First-principles data

## TaWGe$_{2}$Si$_{2}$ (Amm2), (010) surface plane, 4.6 Å slab
DFT-PBE results
remark: doubtful: it includes the strain energy of another functional's geometry
surface energy per unit area: 1.73 J/m2

## fluorite-type cobalt disilicide (Fm$\bar{3}$m), (111) surface plane, 18.4 Å slab
DFT-PBE results
remark: doubtful: it includes the strain energy of another functional's geometry
surface energy per unit area: 1.55 J/m2